SCAN+rVV10 predicts that Mg3Hf3Zr (space group P63/m) has an electronic density of states near the Fermi level (within about 0.4 eV) of 0.826 states/eV per atom.
r²SCAN gives the point defect Ge_i^0 in SnGe7 (space group C2/m) (supercell of 32 atoms) an electronic density of states near the Fermi level (within about 0.4 eV) of 0.132 states/eV per atom.
LDA predicts that the point defect V_Mg^0 (site 3 of 3) in InMg5 (space group Cmmm) (supercell of 36 atoms) has an electronic density of states near the Fermi level (within about 0.4 eV) of 0.423 states/eV per atom.
N12 predicts that TaSe2 (space group Cm) has an electronic density of states near the Fermi level (within about 0.4 eV) of 0.650 states/eV per atom.
HSE06 gives Al substituting for Ge (site 6 of 7) in Sn8Ge7Si (space group P1) (1 in 14) an electronic density of states near the Fermi level (within about 0.4 eV) of 0.120 states/eV per atom.
vdW-DF3-opt1 predicts that O substituting for C in Ti3AlC2 (space group P63/mmc) (1 in 16) has an electronic density of states near the Fermi level (within about 0.4 eV) of 0.343 states/eV per atom.
N12 predicts that the point defect Au_Co in CsCl-type cobalt monosilicide (site fraction 1/16) has an electronic density of states near the Fermi level (within about 0.4 eV) of 0.769 states/eV per atom, a spin polarization near EF of -22.22 %, a net spin magnetization integrated over the cell of 5.061 Bohr magnetons and a highest spin magnetic moment among all atomic sites of 0.515 Bohr magnetons.
r2SCAN+rVV10 gives vanadium replacing Ni in In3Ni2 (space group P-3m1) (site fraction 1/12) an electronic density of states near the Fermi level (within about 0.4 eV) of 0.382 states/eV per atom, a spin polarization near EF of 7.33 % and a highest spin magnetic moment among all atomic sites of 2.540 Bohr magnetons.
rev-vdW-DF2 gives Al8HgAg15 (space group C2/m) an electronic density of states near the Fermi level (within about 0.4 eV) of 0.257 states/eV per atom.
HSE06 gives the point defect V_La^0 in AlZnYLa (space group F-43m) (supercell of 32 atoms) an electronic density of states near the Fermi level (within about 0.4 eV) of 0.592 states/eV per atom.
vdW-DF-C09 predicts that the point defect V_Nb^0 in NbZnF6 (space group R-3) (supercell of 32 atoms) has an electronic density of states near the Fermi level (within about 0.4 eV) of 0.749 states/eV per atom.
GGA-PBEsol gives the point defect Bi_Rh in RhZnF6 (space group R-3) (site fraction 1/4) an electronic density of states near the Fermi level (within about 0.4 eV) of 0.486 states/eV per atom, a spin polarization near EF of -63.00 %, a net spin magnetization integrated over the cell of 3.999 Bohr magnetons and a highest spin magnetic moment among all atomic sites of 0.711 Bohr magnetons.
r2SCAN+rVV10 predicts that Ta substituting for Mo in WMoSi2 (space group P4mm) (1 in 8) has an electronic density of states near the Fermi level (within about 0.4 eV) of 0.297 states/eV per atom.
GGA-PBEsol gives the point defect v_Nb^0 (site 1 of 5) in SnVNb14 (space group P4/mmm) (supercell of 32 atoms) an electronic density of states near the Fermi level (within about 0.4 eV) of 1.148 states/eV per atom.
LDA predicts that the point defect S_i^0 in SnNbS2Se2 (space group P-3m1) (supercell of 24 atoms) has an electronic density of states near the Fermi level (within about 0.4 eV) of 0.272 states/eV per atom.
GGA-PBEsol predicts that K substituting for Ba (5-fold site) in Ba5Al6 (space group P-6m2) (1 in 15) has an electronic density of states near the Fermi level (within about 0.4 eV) of 0.685 states/eV per atom.
r2SCAN+rVV10 predicts that AgZnSr8 (space group Cmmm) has an electronic density of states near the Fermi level (within about 0.4 eV) of 1.038 states/eV per atom and a ΔE_mix vs. I4/mmm Sr4Zn and I4/mmm Sr4Ag of 5.535 meV/atom.
HSE06 gives CoPd7 (space group C2/m) an electronic density of states near the Fermi level (within about 0.4 eV) of 0.509 states/eV per atom, a spin polarization near EF of -48.20 % and a highest spin magnetic moment among all atomic sites of 2.565 Bohr magnetons.
r2SCAN+SOC gives Nb5Te4 (space group I4/m) an electronic density of states near the Fermi level (within about 0.4 eV) of 0.606 states/eV per atom.
OFR2 gives orthorhombic TiGdO3 (remark: doubtful) an electronic density of states near the Fermi level (within about 0.4 eV) of 0.375 states/eV per atom, a spin polarization near EF of -88.21 % and a highest spin magnetic moment among all atomic sites of 6.525 Bohr magnetons.
AM05 predicts that AlTi3C (space group Pm-3m) has an electronic density of states near the Fermi level (within about 0.4 eV) of 0.669 states/eV per atom.
r²SCAN predicts that Sb substituting for P in Sc2PAs (space group R-3m) (1 in 13) has an electronic density of states near the Fermi level (within about 0.4 eV) of 0.128 states/eV per atom.
LDA gives SnZnRh4Sc2 (space group R-3m) an electronic density of states near the Fermi level (within about 0.4 eV) of 0.339 states/eV per atom.
GGA-PBEsol gives the point defect Hf_Y in BiIrY (space group P31m) (site fraction 1/9) an electronic density of states near the Fermi level (within about 0.4 eV) of 0.454 states/eV per atom.